Computed values

We ran PBEsol ΔSCF on r2SCAN+rVV10 geometries on a surface Al atom (bonded to H and 3 O; 0.6 Å above the adsorbate-free surface's top heavy atom) beside the adsorbed product of the step H2 → H* + H* (H2 dissociates at a bond to H) on clean α-Al2O3(0001) slab (adsorbed at an areal density of 0.73/nm²) (remark: its calibration, in a metal, may not carry over; the product may have lower forms) and found that its core-level Al 2p3/2 binding energy (from the vacuum level of the adsorbate-free surface, calibrated to one measured line) is 78.00 eV.
When a surface Al atom (bonded to 9 Al, and to Si of the adsorbate; 0.1 Å above the adsorbate-free surface's top heavy atom) beside the adsorbed product of the step SiCl4 → SiCl3* + Cl* on uncovered (111) face of aluminum (adsorbed at an areal density of 0.91/nm²) is calculated with r2SCAN ΔSCF on r2SCAN+rVV10 geometries (remark: its lab check passed, but had no case like this; the product may have lower forms), the core-level Al 2p3/2 binding energy (from the Fermi level, calibrated to one measured line) is 72.54 eV, the core-level Al 2p3/2 binding-energy shift (relative to the substrate's own line) is -0.11 eV, the initial-state part of the Al 2p3/2 shift (relative to the substrate's own line) is -0.17 eV and the final-state (screening) part of the Al 2p3/2 shift (relative to the substrate's own line) is 0.06 eV.
We ran HSE06 ΔSCF on r2SCAN+rVV10 geometries on an Al atom (in C4H10AlO; bonded to O and C, and to 2 N of the surface) of reacted AlMe2(OiPr) (split into C4H10AlO (on Al and N) and CH3 (on Al)) on clean AlN(10-10) (adsorbed at an areal density of 0.59/nm²) (remark: its lab check passed, but had no case like this; its calibration, in a metal, may not carry over; other products may be lower) and found that its core-level Al 2p3/2 binding energy (from the vacuum level of the adsorbate-free surface, calibrated to one measured line) is 78.88 eV.